Simulation summary

RaHfO3 [Pm-3m, #221]; DFT-HSE06 (remark: doubtful); hole conductivity effective mass (directional harmonic mean) 1.287 m_e